formula, space group, system, theory, remark, result
Al(CH3CH(CH2)CH3)I adsorbed on Al-terminated θ-CuAl2(001), -, -, r²SCAN+rVV10//rev-vdW-DF2, the same calculation in rev-vdW-DF2 missed its lab check, "E_f (vs. Al(s), CH4(g), HI(g), H2(g)) 0.58 eV"
the gas-phase dissociative ionization e⁻ + CF3C≡CH → CF3CC⁺ (rearranged) + H + 2 e⁻, -, "parent molecule: 3,3,3-trifluoropropyne", PBE0-D3(BJ)//ωB97X-D3(BJ), -, thermochemical threshold at 0 K 15.68 eV
Si adatom layer on Si-terminated Mo3Si(110), -, 1.35 nm² surface supercell, rev-vdW-DF2, not checked against measurements; at best metastable in rev-vdW-DF2, "ΔE_f per adsorbate at 20.7 nm^-2 vs. SiH4(g) and H2(g), mean -0.07 eV"
CFC(O)CCO(ads) on Cu(111), -, -, rev-vdW-DF2, -, "net atoms-in-molecules (AIM) charge of the adsorbate -0.86 e; ΔWF on adsorption, 0.9 nm² per adsorbate 1.04 eV; highest-frequency harmonic mode of the adsorbate 2062 cm^-1"
"p(2×1)-O/Mo(110) (0.5 ML, threefold hollow)", -, "Cl atom (bonded to 3 Mo of the surface) of reacted HCl (split into Cl (on Mo) and H (on Mo)), adsorbed at an areal density of 0.89/nm²", RPBE ΔSCF on r²SCAN+rVV10 geometries, other products may be lower, Fermi-referenced Cl 2p3/2 XPS binding energy calibrated to a single measured peak 198.93 eV
diamond cubic silicon, "Fd-3m, #227", "substitutional nitrogen atom neighboring a substitutional aluminum atom, charge 0, C3v symmetry, atom: the defect's N, with 3 Si and 1 Al as neighbours", r²SCAN, -, single-atom spring constant k_max along the stiffest direction with all other atoms clamped 10.8 eV/Å²; middle eigenvalue of the on-site force-constant matrix with all other atoms held fixed 10.5 eV/Å²; self-force constant along the softest principal axis with the rest of the lattice frozen 9.80 eV/Å²
the gas-phase dissociation YCl3(NCMe) → YCl2(NCMe) + Cl, -, NCMe: acetonitrile, PBE0-D3(BJ)//ωB97X-D3(BJ), not checked against measurements, dissociation energy at 0 K 5.01 eV
alpha-quartz silica, -, "magnesium replacing silicon neighboring fluorine replacing oxygen, charge 0, spin 1/2, about C1 symmetry, nucleus: F with 1 Si at 1.63 Å and 1 Mg at 1.95 Å, part of the defect, 2.98 Å from the atom with the most spin", DD-PBE0 on HSE06 geometries, "HSE06, which gave the structure, may spread the hole too far", a_iso(¹⁹F) -2.21 MHz; axial component b of the fluorine-19 hyperfine interaction (A∥ = a_iso + 2b) 2.37 MHz; Voronoi spin population of the atom 0.000 electrons
"polar orthorhombic (Pca21) Hf0.5Zr0.5O2 with Ca on 3.12% of the cation sites, compensating vacancies on 1.56% of the O sites and uncompensated vacancies on 1.56% of the O sites", -, "stress-free, one quasi-random Zr16Hf15CaO62 cell, uniform polarization reversal with the polar and spacer layers swapping roles", HSE06 on r²SCAN+rVV10 geometries, -, calculated energy gap (at the transition state) 2.1 eV
HZO, "Pc, #7", "copper replacing hafnium, N↑ − N↓ equivalent to 3 μB at q = +2 and 4 μB at q = +1, higher-lying local minimum at q = +1", HSE, the same atoms are lower as another defect; one charge is never the lowest (negative U), mass-weighted displacement ΔQ between charge states +2 and +1 3.14 amu^½ Å; largest atomic displacement between the +2 and +1 charge states 0.28 angstrom
"scandium-doped Hf0.5Zr0.5O2, monoclinic P21/c polymorph, 6.25% cation-site substitution, 1.56% of O sites vacant as compensation", -, "epitaxial constraint: polar phase (001), biaxial strain -2%, orientation of lowest energy for this phase, 1 SQS, Hf15Zr15Sc2O63", r²SCAN+rVV10, not checked against measurements, "ε_r^S (static, mean) 17.3; ε_⊥ at constant strain (long axis ∥ film normal, twofold axis in the film plane) 15.2; average ion-clamped dielectric constant ε_∞ 4.72; lowest principal clamped static permittivity ε^S 14.9; intermediate principal component of the static permittivity tensor (clamped) 18.3; largest principal low-frequency dielectric constant, clamped (fixed strain) 18.9"
wurtzite AlN co-doped with Zn (12.5% of cation sites) and Mo (4.17% of cation sites), -, "no applied stress, one SQS realization with cell contents Al40Zn6Mo2N48", r²SCAN, -, static relative permittivity ε_r normal to c at constant strain 9.34; ε_∥(0) for E ∥ c at fixed strain 11.79
near-surface diffusion of H away from the bulk in Al/Rh-terminated RhAl(110), -, "H_sub → H_ads without quantum tunneling, 1.3 atoms nm⁻², minimum-energy sites, subsurface site taken within the first 2.15 Å", rev-vdW-DF2 + harmonic transition-state theory, not checked against measurements, log₁₀(k/s⁻¹) at 200 °C 12.9; log₁₀(k/s⁻¹) at 300 °C 13.0; log₁₀(k/s⁻¹) at 400 °C 13.0
α-quartz germanium dioxide, "P3121, #152", aluminum replacing germanium, HSE, -, "nearest-neighbour Al–O distance, charge state +3 1.69 angstrom; Al off-site displacement, q = +3 2.08 angstrom; nearest-neighbour Al–O distance, charge state 0 1.70 angstrom; Al off-site displacement, q = 0 0.20 angstrom; nearest-neighbour Al–O distance, charge state -1 1.73 angstrom; Al off-site displacement, q = -1 0.04 angstrom"
H interstitial at the asymmetric 70° (10 -6 -4 1)/(8 -6 -2 -9) grain boundary in hcp Ru, -, "site ranked 2 of 112 by stability with a machine-learned interatomic potential (1 = most stable), 0.99 solute atoms/nm²", r²SCAN + Landauer transport, this method missed its lab check on pure metals' clean boundaries, "RA_doped − RA_clean -0.001 fΩ m²; Sharvin-corrected specific resistance 0.758 fΩ m²; average electron reflection coefficient, incident from the (10 -6 -4 1) grain 51.6 %; average electron reflection coefficient, incident from the (8 -6 -2 -9) grain 57.4 %; areal Landauer conductance 0.7184 ×10¹⁵ S/m²"
one Mo atom on free-standing monolayer 1H-MoSe2 with a vacancy of one Mo and three of its Se neighbours (cut from the upper face), -, -, HSE06+rVV10 on r²SCAN+rVV10 geometries, not checked against measurements; a lower path may be missing; leaving the opening costs more, "through-layer migration barrier for an atom landing on the upper face, relative to its landing site 1.22 eV; penetration barrier from below, relative to the landing site 0.99 eV"
bare a-InGaZnO4, -, "Si atom (in SiH3; bonded to 3 H, and to O of the surface; one of 2 alike) of reacted Si2H6 (split into H3OSi (with O from the slab, with no bond to the surface) and SiH3 (on O)), adsorbed at an areal density of 0.86/nm²", r²SCAN+rVV10, "one small patch, and a learned potential made the glass; other products may be lower", shortest Si–H bond 1.48 angstrom; maximum bond distance r_max(Si–H) 1.49 angstrom; length of the Si-O bond to the substrate 1.64 angstrom; vertical position with respect to the top non-H surface atom prior to adsorption 1.7 angstrom
CH3CH2CH2C* on Si-terminated CoSi2(111), -, -, optB88-vdW//rev-vdW-DF2, the same calculation in rev-vdW-DF2 missed its lab check, formation energy relative to CH4(g) and H2(g) 3.47 eV
gas-phase reaction HfCl2(OH)2 → HfCl2(OH) + OH, -, -, a collision-limit estimate on CCSD(T)//PBE0-D3(BJ), not checked against measurements, "log10(k∞,max/s⁻¹) at 200 °C -44.0; log10(k∞,max/s⁻¹) at 300 °C -33.3; log10(k∞,max/s⁻¹) at 400 °C -25.8"
nickel monoaluminide, "Pm-3m, #221", magnesium replacing nickel, RPBE + defect scattering theory, not checked against measurements, dρ_0/dc (c → 0) 2.85 μΩ cm per at.%
gallium-doped wurtzite Al0.75Sc0.25N (16.7% of cation sites), -, "(0001)-oriented film at +2% epitaxial strain, biaxial, one Al28Sc12Ga8N48 special quasirandom structure, uniform switching through the hexagonal layered (h-BN-type) phase", DFT-LDA, -, switched charge density along c divided by two (P_s) 106.6 μC/cm2
zinc blende GeSi, -, "iron interstitial, ordered host lattice, charge-neutral defect, N↑ − N↓ = 2", r²SCAN + T-matrix and Boltzmann transport, "this method missed its lab check; leaves out scattering by the defect's spin or reorientation; the real, disordered material conducts heat much less well", "threshold defect concentration (10% decrease in lattice thermal conductivity κ_lat, 300 K) 1.2e+19 cm^-3; threshold defect concentration (50% decrease in lattice thermal conductivity κ_lat, 300 K) 1.5e+20 cm^-3"
reaction Si2Cl6* → 2 SiCl3* on Si-terminated NbSi2(10-12) precovered with 3.9 CH3O per nm², -, 1.53 nm² surface supercell, r²SCAN+rVV10//rev-vdW-DF2, "the same calculation in rev-vdW-DF2 missed its lab check on clean surfaces' barriers; the surface itself rearranges; the layer rearranges into a higher form than its reference, and a lower one may exist; only an estimate, as no saddle converged", energy of the activated complex relative to the reactant in the gas phase 0.23 eV
lanthanum-doped wurtzite Al0.67Sc0.33N (16.7% of cation sites), -, "no applied stress, one SQS realization with cell contents Al24Sc16La8N48", GGA-PBEsol, the same calculation in r2SCAN+rVV10 missed its lab check, kt² 15.3 %
wurtzite GaN, P63mc, "interstitial Li, charge +1, no free-carrier scattering, 1e20 defects/cm³", HSE06 (partly with r²SCAN force constants) + T-matrix and Boltzmann transport, the same calculation in r2SCAN missed its lab check on dopants that give free carriers; the defect's scattering is probably a little low, mean phonon scattering rate at 1 THz due solely to defect-induced IFC changes 0.019 ns⁻¹; mean phonon scattering rate at 1.5 THz due solely to defect-induced IFC changes 0.10 ns⁻¹; mean phonon scattering rate at 2 THz due solely to defect-induced IFC changes 0.34 ns⁻¹; mean phonon scattering rate at 3 THz due solely to defect-induced IFC changes 2.1 ns⁻¹; mean phonon scattering rate at 4 THz due solely to defect-induced IFC changes 13 ns⁻¹; mean phonon scattering rate at 6 THz due solely to defect-induced IFC changes 56 ns⁻¹
HfCl4 + SiH2Cl2 → HfHCl3 + SiHCl3 (gas-phase ligand exchange), -, -, transition-state theory with Eckart tunneling on PBE0-D3(BJ)//ωB97X-D3(BJ), not checked against measurements; a lower saddle may exist, "log10 k at 100 °C (high-pressure limit, k in cm³ molecule⁻¹ s⁻¹) -31.0; log10 k at 200 °C (high-pressure limit, k in cm³ molecule⁻¹ s⁻¹) -27.6; log10 k at 300 °C (high-pressure limit, k in cm³ molecule⁻¹ s⁻¹) -25.4; log10 k at 400 °C (high-pressure limit, k in cm³ molecule⁻¹ s⁻¹) -23.8"
cyclo[CCCCHCH] adsorbed on Sc/Si-terminated ScSi(010) (axes c < a < b), -, -, optB88-vdW//rev-vdW-DF2, the same calculation in rev-vdW-DF2 missed its lab check, formation energy relative to CH4(g) and H2(g) 5.83 eV
amorphous Si3N4 with surface densities of 4.3 NH2 and 4.3 NH per nm², -, "reaction Mo(CO)6 → Mo(CO)5* + CO at a full inhibitor layer of butylamine (bound by BuNH2 → C4H11N*; 1.7 per nm²), 1.16 nm² periodic slab, gas held at 10 Pa", transition-state theory on ωB97M-V//r²SCAN+rVV10, not checked against measurements; its edge-sharing tetrahedra may be unusually reactive; one patch of a glass that a learned potential made; the reference layer relaxed to a lower form; the slab has a lower form; with estimated vibrations, "common logarithm of the net per-site reaction rate in s⁻¹ at 150 °C, competition from other reactions ignored -6.2; common logarithm of the net per-site reaction rate in s⁻¹ at 250 °C, competition from other reactions ignored -5.0; common logarithm of the net per-site reaction rate in s⁻¹ at 350 °C, competition from other reactions ignored -4.2"
magnesium oxide, "Fm-3m, #225", "tin replacing magnesium, zero net charge", HSE, -, d(Sn–O) for the 6 closest O atoms 2.27 angstrom; Sn–O stretching force constant for the 6 nearest O neighbors 3.3 eV/Å²
gaseous GeMe2Cl2, -, name: dichlorodimethylgermane, CCSD(T)//ωB97X-D3(BJ), not checked against measurements, vertical ionisation energy (VIE) 10.79 eV; adiabatic ionisation energy 10.19 eV; EA (adiabatic) 0.55 eV; VDE of the anion 2.64 eV
4H-SiC, P63mc, "B on C's site next to B on Si's site, 4H polytype, charge -1, spin 1/2, on the hexagonal site of Si and the quasi-cubic site of C, about Cs symmetry", DD-PBE0 on HSE06 geometries, -, net unpaired spin on all boron atoms combined 0.56 electrons; net unpaired spin on all carbon atoms combined 0.31 electrons; net unpaired spin on all silicon atoms combined 0.12 electrons
"WF6 on an unpassivated Ge(100) wafer surface, p(2×2) with buckled dimers", -, "adsorbed without dissociation, 0.78/nm²", RPA+rSE@PBEsol//r²SCAN+rVV10, "not checked against measurements; partly dissociated, with a bond stretched by over 18%", adsorption energy E_ads (negative = exothermic) -0.52 eV